Relaxed structures from a DFT study of these cases:
- a 2-atom Zn cluster on bare tetragonal W2N(001), of the β-Mo2N type
- a single Zn adatom on bare tetragonal W2N(001), of the β-Mo2N type
- a 3-atom Zn cluster on bare tetragonal W2N(001), of the β-Mo2N type
- a 4-atom Zn cluster on bare tetragonal W2N(001), of the β-Mo2N type
- a 5-atom Zn cluster on bare tetragonal W2N(001), of the β-Mo2N type
- a 6-atom Zn cluster on bare tetragonal W2N(001), of the β-Mo2N type

They can include metastable forms and reference structures, such as a clean host or a free molecule. Learned potentials proposed many of the starting structures, and made any amorphous part.

A slab (N32W64Zn3), relaxed in PBEsol with the first 48 atoms held:
99
Lattice="12.1025 0 0 0 12.1025 0 0 0 24.8" pbc="T T F"
W 3.026 0 2
W 9.077 0 2
W 0 3.026 2
W 6.051 3.026 2
W 3.026 6.051 2
W 9.077 6.051 2
W 0 9.077 2
W 6.051 9.077 2
N 4.538 1.513 2.143
N 10.59 1.513 2.143
N 1.513 4.538 2.143
N 7.564 4.538 2.143
N 4.538 7.564 2.143
N 10.59 7.564 2.143
N 1.513 10.59 2.143
N 7.564 10.59 2.143
W 0 0 2.286
W 6.051 0 2.286
W 3.026 3.026 2.286
W 9.077 3.026 2.286
W 0 6.051 2.286
W 6.051 6.051 2.286
W 3.026 9.077 2.286
W 9.077 9.077 2.286
W 1.513 1.513 3.96
W 7.564 1.513 3.96
W 4.538 4.538 3.96
W 10.59 4.538 3.96
W 1.513 7.564 3.96
W 7.564 7.564 3.96
W 4.538 10.59 3.96
W 10.59 10.59 3.96
N 3.026 0 4.103
N 9.077 0 4.103
N 0 3.026 4.103
N 6.051 3.026 4.103
N 3.026 6.051 4.103
N 9.077 6.051 4.103
N 0 9.077 4.103
N 6.051 9.077 4.103
W 4.538 1.513 4.246
W 10.59 1.513 4.246
W 1.513 4.538 4.246
W 7.564 4.538 4.246
W 4.538 7.564 4.246
W 10.59 7.564 4.246
W 1.513 10.59 4.246
W 7.564 10.59 4.246
W 3.026 3.026 5.933
N 1.517 1.521 6.074
N 7.568 1.516 6.077
W 9.077 3.026 6.092
N 4.534 4.53 6.073
N 10.586 4.536 6.077
W 12.066 6.059 6.133
N 1.505 7.564 6.065
N 7.557 7.564 6.069
W 3.026 9.077 6.131
W 9.077 9.077 6.13
N 4.546 10.59 6.065
N 10.597 10.59 6.07
W 6.087 12.094 6.133
W 0.01 0.009 6.151
W 6.041 6.042 6.151
W 12.079 2.987 6.323
W 6.074 3.064 6.323
W 3.049 6.085 6.303
W 9.083 6.063 6.321
W 6.053 9.083 6.322
W 12.1 9.071 6.322
W 3.003 12.068 6.303
W 9.071 12.091 6.322
N 3.026 3.026 7.941
W 4.504 1.52 7.975
W 10.605 1.569 8.036
W 1.547 4.531 7.975
W 7.549 4.482 8.036
W 4.522 7.593 7.977
W 10.571 7.579 7.98
W 1.529 10.56 7.977
W 7.583 10.575 7.98
W 1.466 1.413 8.112
W 7.476 1.499 8.109
W 4.585 4.638 8.112
W 10.678 4.552 8.109
W 1.527 7.55 8.058
W 7.578 7.564 8.064
W 4.525 10.604 8.058
W 10.576 10.59 8.064
N 9.077 3.026 8.196
N 6.065 6.136 8.338
N 12.099 6.123 8.311
N 3.026 9.077 8.345
N 6.055 12.031 8.311
N 12.088 12.018 8.338
N 9.077 9.077 8.353
Zn 0.135 3.048 9.695
Zn 5.916 3.003 9.695
Zn 3.025 3.025 10.041

A slab (N32W64Zn3), relaxed in PBEsol with the first 48 atoms held:
99
Lattice="12.1025 0 0 0 12.1025 0 0 0 24.8" pbc="T T F"
W 3.026 0 2
W 9.077 0 2
W 0 3.026 2
W 6.051 3.026 2
W 3.026 6.051 2
W 9.077 6.051 2
W 0 9.077 2
W 6.051 9.077 2
N 4.538 1.513 2.143
N 10.59 1.513 2.143
N 1.513 4.538 2.143
N 7.564 4.538 2.143
N 4.538 7.564 2.143
N 10.59 7.564 2.143
N 1.513 10.59 2.143
N 7.564 10.59 2.143
W 0 0 2.286
W 6.051 0 2.286
W 3.026 3.026 2.286
W 9.077 3.026 2.286
W 0 6.051 2.286
W 6.051 6.051 2.286
W 3.026 9.077 2.286
W 9.077 9.077 2.286
W 1.513 1.513 3.96
W 7.564 1.513 3.96
W 4.538 4.538 3.96
W 10.59 4.538 3.96
W 1.513 7.564 3.96
W 7.564 7.564 3.96
W 4.538 10.59 3.96
W 10.59 10.59 3.96
N 3.026 0 4.103
N 9.077 0 4.103
N 0 3.026 4.103
N 6.051 3.026 4.103
N 3.026 6.051 4.103
N 9.077 6.051 4.103
N 0 9.077 4.103
N 6.051 9.077 4.103
W 4.538 1.513 4.246
W 10.59 1.513 4.246
W 1.513 4.538 4.246
W 7.564 4.538 4.246
W 4.538 7.564 4.246
W 10.59 7.564 4.246
W 1.513 10.59 4.246
W 7.564 10.59 4.246
W 0.005 12.099 5.947
W 6.053 0.006 6.122
N 1.513 1.51 6.077
N 7.56 1.511 6.075
W 9.046 3.036 6.124
N 4.533 4.541 6.074
N 10.591 4.536 6.062
W 0.005 6.047 6.135
W 6.045 6.059 6.133
N 1.522 7.56 6.069
N 7.568 7.571 6.071
W 3.033 9.078 6.144
W 9.081 9.088 6.148
N 4.54 10.592 6.067
N 10.6 10.598 6.071
W 3.009 3.017 6.164
W 3.037 0.015 6.33
W 6.046 3.028 6.323
W 0.042 3.059 6.315
W 9.076 6.043 6.32
W 3.027 6.051 6.331
W 6.035 9.064 6.327
W 12.096 9.054 6.314
W 9.05 12.062 6.32
N 12.093 -0.001 7.953
W 4.556 1.508 7.984
W 10.608 1.503 7.96
W 1.505 4.554 7.987
W 7.551 4.558 7.976
W 10.604 7.541 7.975
W 4.55 7.561 7.983
W 1.481 10.626 7.99
W 7.582 10.639 8.039
W 1.557 1.549 8.107
W 7.637 1.5 8.105
W 4.544 4.513 8.071
W 10.596 4.522 8.056
W 7.556 7.538 8.066
W 1.511 7.586 8.065
W 10.525 10.491 8.107
W 4.498 10.553 8.065
N 6.016 0.01 8.266
N 9.062 3.084 8.285
N 0.007 6.047 8.334
N 6.027 6.047 8.343
N 9.049 8.994 8.327
N 3.019 9.061 8.347
N 3.032 3.045 8.381
Zn 9.166 0.004 9.735
Zn 11.966 12.064 10.08
Zn 10.093 0.332 12.005

A slab (N32W64Zn3), relaxed in PBEsol with the first 48 atoms held:
99
Lattice="12.1025 0 0 0 12.1025 0 0 0 24.8" pbc="T T F"
W 3.026 0 2
W 9.077 0 2
W 0 3.026 2
W 6.051 3.026 2
W 3.026 6.051 2
W 9.077 6.051 2
W 0 9.077 2
W 6.051 9.077 2
N 4.538 1.513 2.143
N 10.59 1.513 2.143
N 1.513 4.538 2.143
N 7.564 4.538 2.143
N 4.538 7.564 2.143
N 10.59 7.564 2.143
N 1.513 10.59 2.143
N 7.564 10.59 2.143
W 0 0 2.286
W 6.051 0 2.286
W 3.026 3.026 2.286
W 9.077 3.026 2.286
W 0 6.051 2.286
W 6.051 6.051 2.286
W 3.026 9.077 2.286
W 9.077 9.077 2.286
W 1.513 1.513 3.96
W 7.564 1.513 3.96
W 4.538 4.538 3.96
W 10.59 4.538 3.96
W 1.513 7.564 3.96
W 7.564 7.564 3.96
W 4.538 10.59 3.96
W 10.59 10.59 3.96
N 3.026 0 4.103
N 9.077 0 4.103
N 0 3.026 4.103
N 6.051 3.026 4.103
N 3.026 6.051 4.103
N 9.077 6.051 4.103
N 0 9.077 4.103
N 6.051 9.077 4.103
W 4.538 1.513 4.246
W 10.59 1.513 4.246
W 1.513 4.538 4.246
W 7.564 4.538 4.246
W 4.538 7.564 4.246
W 10.59 7.564 4.246
W 1.513 10.59 4.246
W 7.564 10.59 4.246
W 12.099 0.003 5.921
N 1.503 1.506 6.076
N 7.557 1.521 6.065
W 9.072 3.03 6.135
N 4.54 4.53 6.07
N 10.582 4.545 6.065
W 6.065 6.038 6.124
W 0.003 6.062 6.125
N 1.511 7.566 6.07
N 7.573 7.563 6.07
W 3.059 9.044 6.093
N 4.537 10.591 6.07
N 10.597 10.599 6.076
W 6.041 12.099 6.125
W 3.021 3.012 6.15
W 9.091 9.082 6.15
W 3.07 0.065 6.315
W 0.006 3.047 6.315
W 6.064 3.038 6.33
W 3.027 6.05 6.313
W 9.065 6.039 6.33
W 12.037 9.033 6.315
W 6.053 9.076 6.313
W 9.056 12.096 6.315
W 1.522 10.581 7.937
N 0.003 12.099 7.925
W 4.513 1.471 8.041
W 10.628 1.475 7.978
W 7.562 4.541 7.98
W 1.507 4.565 7.972
W 4.557 7.546 7.962
W 10.632 7.59 8.041
W 7.538 10.596 7.972
W 7.6 1.529 8.059
W 1.558 1.615 8.118
W 10.574 4.502 8.059
W 4.527 4.576 8.064
W 1.463 7.595 8.098
W 7.527 7.575 8.064
W 10.488 10.545 8.118
W 4.507 10.64 8.098
N 3.097 9.005 8.216
N 6.087 0.007 8.288
N 3.053 3.101 8.34
N 12.095 6.016 8.288
N 9.002 9.05 8.339
N 9.073 3.029 8.351
N 6.072 6.031 8.351
Zn 0.041 9.21 9.685
Zn 2.893 12.062 9.685
Zn 0.104 11.998 10.03

A slab (N32W64Zn3), relaxed in PBEsol with the first 48 atoms held:
99
Lattice="12.1025 0 0 0 12.1025 0 0 0 24.8" pbc="T T F"
W 3.026 0 2
W 9.077 0 2
W 0 3.026 2
W 6.051 3.026 2
W 3.026 6.051 2
W 9.077 6.051 2
W 0 9.077 2
W 6.051 9.077 2
N 4.538 1.513 2.143
N 10.59 1.513 2.143
N 1.513 4.538 2.143
N 7.564 4.538 2.143
N 4.538 7.564 2.143
N 10.59 7.564 2.143
N 1.513 10.59 2.143
N 7.564 10.59 2.143
W 0 0 2.286
W 6.051 0 2.286
W 3.026 3.026 2.286
W 9.077 3.026 2.286
W 0 6.051 2.286
W 6.051 6.051 2.286
W 3.026 9.077 2.286
W 9.077 9.077 2.286
W 1.513 1.513 3.96
W 7.564 1.513 3.96
W 4.538 4.538 3.96
W 10.59 4.538 3.96
W 1.513 7.564 3.96
W 7.564 7.564 3.96
W 4.538 10.59 3.96
W 10.59 10.59 3.96
N 3.026 0 4.103
N 9.077 0 4.103
N 0 3.026 4.103
N 6.051 3.026 4.103
N 3.026 6.051 4.103
N 9.077 6.051 4.103
N 0 9.077 4.103
N 6.051 9.077 4.103
W 4.538 1.513 4.246
W 10.59 1.513 4.246
W 1.513 4.538 4.246
W 7.564 4.538 4.246
W 4.538 7.564 4.246
W 10.59 7.564 4.246
W 1.513 10.59 4.246
W 7.564 10.59 4.246
W 6.046 12.097 5.94
N 1.517 1.512 6.059
N 7.549 1.498 6.07
W 3.024 3.046 6.125
W 9.077 3.026 6.132
N 4.536 4.542 6.078
N 10.583 4.532 6.069
W 6.038 6.048 6.122
W 12.101 6.049 6.125
N 1.513 7.564 6.071
N 7.563 7.568 6.059
W 9.098 9.075 6.124
N 4.538 10.589 6.075
N 10.593 10.587 6.078
W 12.099 12.09 6.122
W 3.044 9.095 6.162
W 9.102 0.028 6.313
W 0.019 3.034 6.317
W 6.079 3.051 6.313
W 3.021 6.059 6.324
W 9.085 6.07 6.317
W 0.008 9.072 6.323
W 6.024 9.051 6.319
W 3 12.075 6.319
N 6.05 -0.001 7.955
W 4.552 1.48 7.983
W 10.588 1.464 8.022
W 1.499 4.544 7.973
W 7.515 4.537 8.022
W 4.537 7.548 7.981
W 10.595 7.55 7.973
W 1.496 10.588 7.981
W 7.531 10.603 7.983
W 1.53 1.525 8.053
W 7.691 1.639 8.105
W 4.562 4.485 8.107
W 10.629 4.577 8.059
W 1.521 7.572 8.066
W 7.576 7.581 8.052
W 4.49 10.541 8.101
W 10.537 10.613 8.107
N 2.974 3.047 8.295
N 9.171 3.12 8.29
N 6.031 6.093 8.281
N 9.098 9.025 8.295
N 0.042 12.082 8.281
N 0.027 6.079 8.351
N 3.006 9.058 8.386
Zn 6.039 2.925 9.7
Zn 8.977 12.09 9.699
Zn 6.23 0.179 10.049

A slab (N32W64Zn3), relaxed in PBEsol with the first 48 atoms held:
99
Lattice="12.1025 0 0 0 12.1025 0 0 0 24.8" pbc="T T F"
W 3.026 0 2
W 9.077 0 2
W 0 3.026 2
W 6.051 3.026 2
W 3.026 6.051 2
W 9.077 6.051 2
W 0 9.077 2
W 6.051 9.077 2
N 4.538 1.513 2.143
N 10.59 1.513 2.143
N 1.513 4.538 2.143
N 7.564 4.538 2.143
N 4.538 7.564 2.143
N 10.59 7.564 2.143
N 1.513 10.59 2.143
N 7.564 10.59 2.143
W 0 0 2.286
W 6.051 0 2.286
W 3.026 3.026 2.286
W 9.077 3.026 2.286
W 0 6.051 2.286
W 6.051 6.051 2.286
W 3.026 9.077 2.286
W 9.077 9.077 2.286
W 1.513 1.513 3.96
W 7.564 1.513 3.96
W 4.538 4.538 3.96
W 10.59 4.538 3.96
W 1.513 7.564 3.96
W 7.564 7.564 3.96
W 4.538 10.59 3.96
W 10.59 10.59 3.96
N 3.026 0 4.103
N 9.077 0 4.103
N 0 3.026 4.103
N 6.051 3.026 4.103
N 3.026 6.051 4.103
N 9.077 6.051 4.103
N 0 9.077 4.103
N 6.051 9.077 4.103
W 4.538 1.513 4.246
W 10.59 1.513 4.246
W 1.513 4.538 4.246
W 7.564 4.538 4.246
W 4.538 7.564 4.246
W 10.59 7.564 4.246
W 1.513 10.59 4.246
W 7.564 10.59 4.246
W 0.004 12.099 5.943
W 6.055 0.008 6.123
N 1.512 1.509 6.078
N 7.56 1.512 6.077
W 9.051 3.03 6.117
N 4.533 4.544 6.076
N 10.591 4.535 6.062
W 0.003 6.048 6.134
W 6.046 6.061 6.129
N 1.522 7.558 6.071
N 7.568 7.572 6.072
W 3.027 9.082 6.139
W 9.081 9.089 6.143
N 4.539 10.592 6.068
N 10.601 10.598 6.071
W 3.008 3.014 6.163
W 3.037 0.015 6.332
W 6.041 3.025 6.324
W 0.039 3.057 6.316
W 9.081 6.047 6.319
W 3.027 6.05 6.331
W 6.042 9.069 6.327
W 12.101 9.058 6.316
W 9.052 12.063 6.324
N 12.093 0.001 7.951
W 4.556 1.511 7.981
W 10.605 1.502 7.955
W 1.506 4.555 7.981
W 7.552 4.555 7.968
W 10.604 7.54 7.97
W 4.552 7.56 7.975
W 1.482 10.627 7.987
W 7.584 10.637 8.036
W 7.627 1.497 8.107
W 1.553 1.55 8.109
W 4.545 4.513 8.072
W 10.596 4.525 8.056
W 7.561 7.534 8.066
W 1.516 7.585 8.065
W 10.529 10.495 8.109
W 4.504 10.554 8.065
N 6.014 0.009 8.275
N 9.062 3.083 8.281
N 0.01 6.047 8.34
N 6.026 6.046 8.344
N 9.051 8.993 8.326
N 3.022 9.062 8.348
N 3.033 3.046 8.386
Zn 9.154 12.101 9.746
Zn 11.959 12.052 10.086
Zn 10.171 0.338 11.982

A slab (N32W64Zn3, net moment 0.2 μB), relaxed in r2SCAN+rVV10 with the first 48 atoms held:
99
Lattice="12.1025 0 0 0 12.1025 0 0 0 24.8" pbc="T T F"
W 3.026 0 2
W 9.077 0 2
W 0 3.026 2
W 6.051 3.026 2
W 3.026 6.051 2
W 9.077 6.051 2
W 0 9.077 2
W 6.051 9.077 2
N 4.538 1.513 2.143
N 10.59 1.513 2.143
N 1.513 4.538 2.143
N 7.564 4.538 2.143
N 4.538 7.564 2.143
N 10.59 7.564 2.143
N 1.513 10.59 2.143
N 7.564 10.59 2.143
W 0 0 2.286
W 6.051 0 2.286
W 3.026 3.026 2.286
W 9.077 3.026 2.286
W 0 6.051 2.286
W 6.051 6.051 2.286
W 3.026 9.077 2.286
W 9.077 9.077 2.286
W 1.513 1.513 3.96
W 7.564 1.513 3.96
W 4.538 4.538 3.96
W 10.59 4.538 3.96
W 1.513 7.564 3.96
W 7.564 7.564 3.96
W 4.538 10.59 3.96
W 10.59 10.59 3.96
N 3.026 0 4.103
N 9.077 0 4.103
N 0 3.026 4.103
N 6.051 3.026 4.103
N 3.026 6.051 4.103
N 9.077 6.051 4.103
N 0 9.077 4.103
N 6.051 9.077 4.103
W 4.538 1.513 4.246
W 10.59 1.513 4.246
W 1.513 4.538 4.246
W 7.564 4.538 4.246
W 4.538 7.564 4.246
W 10.59 7.564 4.246
W 1.513 10.59 4.246
W 7.564 10.59 4.246
W 6.048 12.099 5.912
N 1.517 1.512 6.062
N 7.541 1.49 6.08
W 9.075 3.024 6.138
W 3.018 3.054 6.124
N 4.535 4.543 6.084
N 10.579 4.527 6.074
W 6.039 6.049 6.115
W 12.1 6.049 6.128
N 1.513 7.564 6.078
N 7.563 7.568 6.062
W 9.105 9.069 6.124
N 4.543 10.594 6.085
N 10.594 10.586 6.084
W 12.101 12.09 6.115
W 3.046 9.097 6.173
W 9.118 0.042 6.336
W 0.022 3.036 6.333
W 6.094 3.067 6.336
W 3.019 6.061 6.341
W 9.088 6.073 6.333
W 6.009 9.038 6.335
W 0.01 9.07 6.341
W 2.987 12.06 6.335
N 6.05 12.101 7.929
W 4.556 1.47 7.983
W 10.589 1.454 8.038
W 1.494 4.544 7.976
W 7.506 4.538 8.038
W 4.542 7.544 7.985
W 10.596 7.546 7.975
W 1.492 10.593 7.985
W 7.52 10.608 7.983
W 1.54 1.532 8.063
W 7.711 1.659 8.121
W 4.564 4.47 8.123
W 10.638 4.586 8.071
W 1.526 7.577 8.079
W 7.583 7.591 8.063
W 4.481 10.532 8.121
W 10.521 10.615 8.123
N 2.97 3.052 8.311
N 9.191 3.14 8.312
N 6.031 6.097 8.286
N 9.104 9.022 8.311
N 0.046 12.082 8.286
N 0.037 6.089 8.378
N 3.002 9.053 8.424
Zn 6.035 2.91 9.717
Zn 8.961 12.086 9.717
Zn 6.219 0.168 10.03

A slab (N32W64Zn3), relaxed in RPBE with the first 48 atoms held:
99
Lattice="12.1025 0 0 0 12.1025 0 0 0 24.8" pbc="T T F"
W 3.026 0 2
W 9.077 0 2
W 0 3.026 2
W 6.051 3.026 2
W 3.026 6.051 2
W 9.077 6.051 2
W 0 9.077 2
W 6.051 9.077 2
N 4.538 1.513 2.143
N 10.59 1.513 2.143
N 1.513 4.538 2.143
N 7.564 4.538 2.143
N 4.538 7.564 2.143
N 10.59 7.564 2.143
N 1.513 10.59 2.143
N 7.564 10.59 2.143
W 0 0 2.286
W 6.051 0 2.286
W 3.026 3.026 2.286
W 9.077 3.026 2.286
W 0 6.051 2.286
W 6.051 6.051 2.286
W 3.026 9.077 2.286
W 9.077 9.077 2.286
W 1.513 1.513 3.96
W 7.564 1.513 3.96
W 4.538 4.538 3.96
W 10.59 4.538 3.96
W 1.513 7.564 3.96
W 7.564 7.564 3.96
W 4.538 10.59 3.96
W 10.59 10.59 3.96
N 3.026 0 4.103
N 9.077 0 4.103
N 0 3.026 4.103
N 6.051 3.026 4.103
N 3.026 6.051 4.103
N 9.077 6.051 4.103
N 0 9.077 4.103
N 6.051 9.077 4.103
W 4.538 1.513 4.246
W 10.59 1.513 4.246
W 1.513 4.538 4.246
W 7.564 4.538 4.246
W 4.538 7.564 4.246
W 10.59 7.564 4.246
W 1.513 10.59 4.246
W 7.564 10.59 4.246
W 6.052 0.001 6.015
N 1.516 1.512 6.122
N 7.555 1.504 6.126
N 4.535 4.542 6.142
N 10.583 4.531 6.133
N 1.516 7.567 6.139
N 7.563 7.568 6.122
N 4.543 10.594 6.14
N 10.593 10.587 6.142
W 3.03 3.044 6.205
W 9.07 3.019 6.219
W 6.038 6.044 6.205
W 12.1 6.048 6.205
W 3.044 9.095 6.242
W 9.095 9.081 6.205
W 12.095 12.09 6.205
W 9.099 0.021 6.403
W 0.014 3.03 6.402
W 6.072 3.048 6.403
W 3.022 6.061 6.413
W 9.081 6.065 6.402
W 0.01 9.073 6.413
W 6.028 9.056 6.405
W 3.004 12.08 6.405
N 6.06 0.009 8.061
W 4.545 1.489 8.1
W 10.577 1.469 8.14
W 1.497 4.544 8.085
W 7.52 4.526 8.14
W 10.595 7.548 8.085
W 4.536 7.553 8.093
W 1.502 10.587 8.093
W 7.541 10.596 8.1
W 1.522 1.525 8.155
W 7.651 1.599 8.217
W 4.567 4.49 8.22
W 10.631 4.579 8.164
W 1.519 7.57 8.176
W 7.576 7.573 8.155
W 4.491 10.543 8.218
W 10.541 10.618 8.22
N 2.971 3.047 8.443
N 9.161 3.11 8.423
N 6.033 6.096 8.429
N 9.098 9.022 8.443
N 0.045 12.084 8.429
N 0.027 6.079 8.519
N 3.005 9.057 8.547
Zn 6.04 2.924 9.94
Zn 8.975 12.091 9.94
Zn 6.04 12.09 10.278

A slab (N32W64Zn3, net moment 0.2 μB), relaxed in r2SCAN+rVV10 with the first 48 atoms held:
99
Lattice="12.1025 0 0 0 12.1025 0 0 0 24.8" pbc="T T F"
W 3.026 0 2
W 9.077 0 2
W 0 3.026 2
W 6.051 3.026 2
W 3.026 6.051 2
W 9.077 6.051 2
W 0 9.077 2
W 6.051 9.077 2
N 4.538 1.513 2.143
N 10.59 1.513 2.143
N 1.513 4.538 2.143
N 7.564 4.538 2.143
N 4.538 7.564 2.143
N 10.59 7.564 2.143
N 1.513 10.59 2.143
N 7.564 10.59 2.143
W 0 0 2.286
W 6.051 0 2.286
W 3.026 3.026 2.286
W 9.077 3.026 2.286
W 0 6.051 2.286
W 6.051 6.051 2.286
W 3.026 9.077 2.286
W 9.077 9.077 2.286
W 1.513 1.513 3.96
W 7.564 1.513 3.96
W 4.538 4.538 3.96
W 10.59 4.538 3.96
W 1.513 7.564 3.96
W 7.564 7.564 3.96
W 4.538 10.59 3.96
W 10.59 10.59 3.96
N 3.026 0 4.103
N 9.077 0 4.103
N 0 3.026 4.103
N 6.051 3.026 4.103
N 3.026 6.051 4.103
N 9.077 6.051 4.103
N 0 9.077 4.103
N 6.051 9.077 4.103
W 4.538 1.513 4.246
W 10.59 1.513 4.246
W 1.513 4.538 4.246
W 7.564 4.538 4.246
W 4.538 7.564 4.246
W 10.59 7.564 4.246
W 1.513 10.59 4.246
W 7.564 10.59 4.246
W 0.006 12.1 5.909
W 6.057 0.006 6.118
N 1.508 1.505 6.089
N 7.56 1.513 6.08
W 9.047 3.03 6.113
N 4.533 4.546 6.082
N 10.591 4.533 6.065
W 0.002 6.046 6.141
W 6.044 6.064 6.132
N 1.524 7.558 6.076
N 7.573 7.578 6.077
W 3.029 9.084 6.146
N 4.543 10.595 6.072
N 10.612 10.607 6.084
W 3.005 3.013 6.174
W 9.081 9.093 6.152
W 6.035 3.024 6.34
W 0.05 3.067 6.332
W 9.082 6.047 6.333
W 3.028 6.051 6.349
W -0.001 9.056 6.333
W 6.04 9.067 6.346
W 9.042 12.049 6.344
W 3.04 0.017 6.35
N 12.081 0.005 7.917
W 4.56 1.509 7.986
W 10.609 1.506 7.952
W 1.505 4.557 7.988
W 7.55 4.556 7.97
W 10.603 7.539 7.976
W 4.552 7.559 7.98
W 1.472 10.639 7.989
W 7.634 1.488 8.12
W 1.56 1.555 8.131
W 4.542 4.5 8.086
W 10.597 4.524 8.066
W 7.556 7.52 8.079
W 1.515 7.587 8.078
W 4.495 10.539 8.078
W 10.514 10.468 8.129
W 7.583 10.644 8.053
N 6.006 0.005 8.28
N 9.054 3.091 8.287
N 3.031 3.047 8.423
N 0.009 6.048 8.365
N 6.013 6.039 8.366
N 9.032 8.972 8.355
N 3.012 9.057 8.374
Zn 9.175 0.001 9.751
Zn 11.986 12.044 10.057
Zn 10.234 0.6 11.905

A slab (N32W64Zn3), relaxed in RPBE with the first 48 atoms held:
99
Lattice="12.1025 0 0 0 12.1025 0 0 0 24.8" pbc="T T F"
W 3.026 0 2
W 9.077 0 2
W 0 3.026 2
W 6.051 3.026 2
W 3.026 6.051 2
W 9.077 6.051 2
W 0 9.077 2
W 6.051 9.077 2
N 4.538 1.513 2.143
N 10.59 1.513 2.143
N 1.513 4.538 2.143
N 7.564 4.538 2.143
N 4.538 7.564 2.143
N 10.59 7.564 2.143
N 1.513 10.59 2.143
N 7.564 10.59 2.143
W 0 0 2.286
W 6.051 0 2.286
W 3.026 3.026 2.286
W 9.077 3.026 2.286
W 0 6.051 2.286
W 6.051 6.051 2.286
W 3.026 9.077 2.286
W 9.077 9.077 2.286
W 1.513 1.513 3.96
W 7.564 1.513 3.96
W 4.538 4.538 3.96
W 10.59 4.538 3.96
W 1.513 7.564 3.96
W 7.564 7.564 3.96
W 4.538 10.59 3.96
W 10.59 10.59 3.96
N 3.026 0 4.103
N 9.077 0 4.103
N 0 3.026 4.103
N 6.051 3.026 4.103
N 3.026 6.051 4.103
N 9.077 6.051 4.103
N 0 9.077 4.103
N 6.051 9.077 4.103
W 4.538 1.513 4.246
W 10.59 1.513 4.246
W 1.513 4.538 4.246
W 7.564 4.538 4.246
W 4.538 7.564 4.246
W 10.59 7.564 4.246
W 1.513 10.59 4.246
W 7.564 10.59 4.246
W 0 12.099 6.027
N 1.51 1.507 6.142
N 7.56 1.512 6.139
N 4.532 4.539 6.143
N 10.589 4.536 6.126
N 1.52 7.559 6.136
N 7.568 7.571 6.139
N 4.54 10.593 6.132
N 10.598 10.596 6.129
W 6.056 0.011 6.209
W 3.01 3.013 6.242
W 9.053 3.025 6.2
W 0 6.05 6.214
W 6.047 6.058 6.212
W 3.023 9.086 6.217
W 9.084 9.091 6.227
W 3.035 0.011 6.419
W 0.027 3.049 6.403
W 6.04 3.025 6.415
W 9.079 6.048 6.405
W 3.027 6.051 6.417
W 6.042 9.07 6.414
W 12.1 9.061 6.403
W 9.053 12.071 6.413
N 12.091 0.001 8.076
W 4.551 1.513 8.097
W 10.599 1.501 8.08
W 1.504 4.552 8.093
W 7.551 4.555 8.086
W 10.602 7.543 8.086
W 4.551 7.561 8.09
W 1.49 10.622 8.105
W 7.621 1.49 8.219
W 1.555 1.553 8.217
W 4.544 4.52 8.181
W 10.598 4.533 8.161
W 7.554 7.535 8.174
W 1.517 7.58 8.172
W 10.533 10.513 8.217
W 4.51 10.552 8.171
W 7.588 10.633 8.153
N 6.008 0.006 8.421
N 9.063 3.084 8.425
N 3.033 3.051 8.54
N 0.011 6.048 8.495
N 6.026 6.048 8.508
N 9.053 8.995 8.47
N 3.022 9.06 8.502
Zn 9.157 0.002 9.991
Zn 12.045 12.02 10.337
Zn 10.125 0.269 12.422

A slab (N32W64Zn4), relaxed in PBEsol with the first 48 atoms held:
100
Lattice="12.1025 0 0 0 12.1025 0 0 0 24.8" pbc="T T F"
W 3.026 0 2
W 9.077 0 2
W 0 3.026 2
W 6.051 3.026 2
W 3.026 6.051 2
W 9.077 6.051 2
W 0 9.077 2
W 6.051 9.077 2
N 4.538 1.513 2.143
N 10.59 1.513 2.143
N 1.513 4.538 2.143
N 7.564 4.538 2.143
N 4.538 7.564 2.143
N 10.59 7.564 2.143
N 1.513 10.59 2.143
N 7.564 10.59 2.143
W 0 0 2.286
W 6.051 0 2.286
W 3.026 3.026 2.286
W 9.077 3.026 2.286
W 0 6.051 2.286
W 6.051 6.051 2.286
W 3.026 9.077 2.286
W 9.077 9.077 2.286
W 1.513 1.513 3.96
W 7.564 1.513 3.96
W 4.538 4.538 3.96
W 10.59 4.538 3.96
W 1.513 7.564 3.96
W 7.564 7.564 3.96
W 4.538 10.59 3.96
W 10.59 10.59 3.96
N 3.026 0 4.103
N 9.077 0 4.103
N 0 3.026 4.103
N 6.051 3.026 4.103
N 3.026 6.051 4.103
N 9.077 6.051 4.103
N 0 9.077 4.103
N 6.051 9.077 4.103
W 4.538 1.513 4.246
W 10.59 1.513 4.246
W 1.513 4.538 4.246
W 7.564 4.538 4.246
W 4.538 7.564 4.246
W 10.59 7.564 4.246
W 1.513 10.59 4.246
W 7.564 10.59 4.246
W 12.098 6.048 5.909
W 12.097 0.002 6.098
N 1.511 1.515 6.068
N 7.569 1.514 6.067
W 3.054 2.994 6.107
N 4.539 4.534 6.071
N 10.595 4.546 6.076
W 6.042 6.043 6.122
N 1.498 7.551 6.076
N 7.562 7.574 6.059
W 3.024 9.071 6.138
W 9.074 9.106 6.128
N 4.537 10.581 6.066
N 10.588 10.595 6.075
W 6.058 12.093 6.121
W 9.094 3.038 6.154
W 3.032 0.008 6.312
W 6.055 3.022 6.314
W 12.045 2.983 6.315
W 9.041 6.031 6.306
W 3.069 6.099 6.304
W 0.028 9.101 6.313
W 6.069 9.087 6.321
W 9.062 12.097 6.324
N -0.001 6.048 7.918
W 4.557 1.49 7.965
W 10.64 1.534 8.038
W 7.537 4.545 7.974
W 1.508 4.553 7.963
W 4.534 7.515 8.029
W 10.616 7.521 7.977
W 7.587 7.562 8.049
W 1.459 10.586 8.022
W 7.553 10.6 7.975
W 7.546 1.515 8.059
W 1.491 1.571 8.094
W 10.487 4.484 8.117
W 4.501 4.582 8.096
W 1.628 7.675 8.119
W 10.591 10.511 8.102
W 4.553 10.632 8.055
N 12.09 0.001 8.217
N 3.106 2.961 8.243
N 8.997 3.003 8.346
N 6.088 6.043 8.293
N 9.015 9.086 8.31
N 3.116 9.155 8.297
N 6.075 0.002 8.362
Zn 0.04 3.158 9.69
Zn 2.917 6.014 9.699
Zn 12.084 8.96 9.701
Zn 0.074 6.048 10.023
